First-principles data

ωB97X-D3(BJ) run on gaseous ZrH4, name: zirconium tetrahydride finished: r(Zr-H) (center to ligand) = 1.845 Å, H–Zr–H interatomic angle = 109 °
ωB97X-D3(BJ) run on gaseous ZrHCl2⁺, singlet, cation of: dichlorohydridozirconium finished: distance between Zr and H = 1.784 Å, r(Zr-Cl) (center to ligand) = 2.237 Å, Cl–Zr–Cl interatomic angle = 109 °, angle subtended at Zr by Cl and H = 101 °
ωB97X-D3(BJ) run on gaseous ZrH3(SH), name: trihydrido(sulfanyl)zirconium finished: r(Zr-H) (center to ligand) = 1.845 Å, distance between Zr and S = 2.394 Å, smallest ∠(H–Zr–H) = 109 °, ∠(H–Zr–H)_max = 111 °, smallest hydrogen–zirconium–sulfur angle = 107 °, maximum H-Zr-S angle = 109 °
ωB97X-D3(BJ) run on gaseous ZrHCl3⁺, doublet, rearranged, cation of: trichlorohydridozirconium finished: distance between Zr and H = 3.158 Å, minimum Zr-Cl distance = 2.273 Å
ωB97X-D3(BJ) run on gaseous ZrH2F, name: fluorodihydridozirconium finished: r(Zr-H) (center to ligand) = 1.873 Å, distance between Zr and F = 1.897 Å, angle subtended at Zr by F and H = 117 °, H–Zr–H interatomic angle = 118 °
ωB97X-D3(BJ) run on gaseous ZrH2Cl2, name: dichlorodihydridozirconium finished: r(Zr-H) (center to ligand) = 1.833 Å, r(Zr-Cl) (center to ligand) = 2.316 Å, Cl–Zr–Cl interatomic angle = 116 °, angle subtended at Zr by Cl and H = 108 °, H–Zr–H interatomic angle = 109 °
ωB97X-D3(BJ) run on gaseous ZrH3(SH)⁻, doublet, anion of: trihydrido(sulfanyl)zirconium finished: r(Zr-H) (center to ligand) = 1.932 Å, distance between Zr and S = 2.494 Å, smallest ∠(H–Zr–H) = 104 °, ∠(H–Zr–H)_max = 117 °, smallest hydrogen–zirconium–sulfur angle = 106 °, maximum H-Zr-S angle = 120 °
ωB97X-D3(BJ) run on metathesis reaction ZrCl4 + AlH3 → ZrHCl3 + AlH2Cl in the gas phase finished: length of the newly formed Zr–H bond in the first product = 1.82 Å, first-product Mayer bond order for the newly created Zr–H bond = 0.98, Hirshfeld atomic charge of zirconium in product 1 = 0.64 e, length of the newly formed Al–Cl bond in the second product = 2.10 Å, Mayer bond order between the newly bonded Al and Cl atoms in the second product = 1.18, Hirshfeld charge on Al in the second product = 0.52 e